DFT results

h-ScN, uniaxial strain ∥ [0001]: -3%, transverse dimensions constant; AM05 (remark: doubtful: it includes the strain energy of another functional's geometry); energy relative to the unstrained cell: 18.80 meV/atom